Calculated properties

- oxidative addition reaction Ir(CH2CHCH2)(CO)3 + SiH2Cl2 → Ir(CH2CHCH2)(SiH2Cl)Cl(CO)3 in the gas phase: transition-state theory with Eckart tunneling on r2SCAN-D4//ωB97X-D3(BJ) (remark: the same calculation in ωB97M-V missed its lab check on rates; may be far slower at low pressure) base-10 logarithm of the limiting high-pressure rate constant k_∞ in cm³ molecule⁻¹ s⁻¹ at 100 °C -31.3, base-10 logarithm of the limiting high-pressure rate constant k_∞ in cm³ molecule⁻¹ s⁻¹ at 200 °C -27.8, base-10 logarithm of the limiting high-pressure rate constant k_∞ in cm³ molecule⁻¹ s⁻¹ at 300 °C -25.6, base-10 logarithm of the limiting high-pressure rate constant k_∞ in cm³ molecule⁻¹ s⁻¹ at 400 °C -24.0
- gas-phase ligand exchange between NbF5 and SiCl4 to form NbClF4 and SiCl3F: transition-state theory with Eckart tunneling on PBE0-D3(BJ)//ωB97X-D3(BJ) (remark: not checked against measurements) base-10 logarithm of the limiting high-pressure rate constant k_∞ in cm³ molecule⁻¹ s⁻¹ at 100 °C -23.9, base-10 logarithm of the limiting high-pressure rate constant k_∞ in cm³ molecule⁻¹ s⁻¹ at 200 °C -21.9, base-10 logarithm of the limiting high-pressure rate constant k_∞ in cm³ molecule⁻¹ s⁻¹ at 300 °C -20.6, base-10 logarithm of the limiting high-pressure rate constant k_∞ in cm³ molecule⁻¹ s⁻¹ at 400 °C -19.6